First-principles data

intermetallic NiAgAl2 [Fm-3m, no. 225] by EAM (force field) -> enthalpy of mixing ΔH_mix from the Pm-3m end members NiAl and AgAl 64.40 meV/atom